First-principles data

| crystal | case | functional | remark | result |
|---|---|---|---|---|
| polar orthorhombic (Pca21) ZrO2 with Ga on 9.38% of the cation sites and V on 9.38% of the cation sites | stress-free, one quasi-random Zr26Ga3V3O64 cell | r²SCAN+rVV10 | not checked against measurements; the polar phase is strongly distorted | lattice constant a 5.301 Å; lattice constant b 5.012 Å; lattice constant c 5.051 Å |
| zinc blende AlN with Ca on 12.5% of the cation sites and compensating vacancies on 4.17% of the N sites | stress-free, one quasi-random Al42Ca6N46 cell | GGA-PBEsol | not checked against measurements | lattice constant a 4.475 Å |
| sphalerite-type AlN with As on 4.17% of the anion positions | relaxed lattice, Al48N46As2 simulation cell | GGA-PBEsol | not checked against measurements | lattice constant a 4.426 Å |
| calcium-doped ZnO, hexagonal BN-like polymorph with planarity enforced, 41.7% cation-site doping | σ = 0, single SQS configuration, Zn28Ca20O48 | r²SCAN+rVV10 | not checked against measurements | lattice constant a 3.637 Å; lattice constant c 4.610 Å |